First-principles data

## AlF$_{3}$(0001) with a Sb(0001) overlayer
r2SCAN+rVV10 results
shortest distance across: 3.14 Å
interface dipole: -0.39 eV

## film of LaRu$_{2}$ on SiGe(110)
r2SCAN with HSE06 band edges results
remark: this method failed its lab check
electron barrier: 0.60 eV
hole barrier: 0.44 eV